Computed values

DFT (r2SCAN) predicts that D03 FeCo3 has a ΔE for the lowest-energy site swap of two unlike atoms of -0.24 eV.
DFT (r2SCAN) gives CsCuZrS3 (space group #63) (elements: metals) a ΔE for the lowest-energy site swap of two unlike atoms of 2.18 eV.
DFT (r2SCAN) predicts that BaRhSi (space group P213) (elements: metals) has a ΔE for the lowest-energy site swap of two unlike atoms of 1.45 eV.
DFT (r2SCAN) gives Ba4IrO6 (space group #167) a ΔE for the lowest-energy site swap of two unlike atoms of 1.60 eV.
r²SCAN+rVV10 gives ordered WTe0.5Se1.5 (space group #194) a ΔE for the lowest-energy site swap of two unlike atoms of 7.77 eV.
DFT (r2SCAN) predicts that MgRe2N4 (space group #194) (elements: metals) has a ΔE for the lowest-energy site swap of two unlike atoms of 8.09 eV.
r²SCAN+rVV10 gives RbPaSb2 (space group #166) (elements: metals) a ΔE for the lowest-energy site swap of two unlike atoms of 4.00 eV.
DFT (PBEsol) predicts that LaCo2Al9 (space group P6/mmm) (elements: metals) has a ΔE for the lowest-energy site swap of two unlike atoms of 3.19 eV.
DFT (r2SCAN) gives GdTiNbO6 (gadolinium titanium niobate) (space group #14) (elements: metals) a ΔE for the lowest-energy site swap of two unlike atoms of 0.11 eV.
r²SCAN+rVV10 predicts that Ag2HgSiSe4 (space group #31) (elements: metals) has a ΔE for the lowest-energy site swap of two unlike atoms of 0.08 eV.
DFT (r2SCAN) gives Li2In (space group #164) a ΔE for the lowest-energy site swap of two unlike atoms of 0.32 eV.
DFT (r2SCAN) predicts that TiFeSi (space group #62) (elements: metals) has a ΔE for the lowest-energy site swap of two unlike atoms of 2.03 eV.